Calculated properties

According to DFT (r2SCAN), orthorhombic Ba5PtAu2O (Cmc21) has an elastic constant (C11) of 47.6 GPa, an elastic constant (C12) of 19.1 GPa, an elastic constant (C13) of 22.0 GPa, an elastic constant (C22) of 33.4 GPa, an elastic constant (C23) of 15.2 GPa and an elastic constant (C33) of 26.5 GPa.
According to DFT (r2SCAN), Mo3Co2N (P4132) has a log moment slope with log volume of 1.66 and a hydrostatic bulk modulus of 276 GPa.
At the r2SCAN+U level, NASICON-type MnTi4(PO4)6 shows a field gradient Vzz (Mn) of -4.25 ×10²¹ V/m², a field gradient's asymmetry (Mn) of 0.00, a quadrupole coupling size (Mn) of 33.9 MHz, a highest NQR line (Mn) of 10.2 MHz, a field gradient Vzz (P) of -1.51 ×10²¹ V/m² and a field gradient's asymmetry (P) of 0.86.
According to DFT (r2SCAN), monoclinic La4Cu2Sn5 (C2/m) has a plasma frequency of 1.90 eV, a rms Fermi velocity of 3.16 ×10⁵ m/s, a resistivity times mean free path of 51.7 ×10⁻¹⁶ Ω m², a lowest plasma frequency of 1.06 eV, a highest plasma frequency of 2.37 eV and a resistivity times mean free path along best axis of 35.1 ×10⁻¹⁶ Ω m².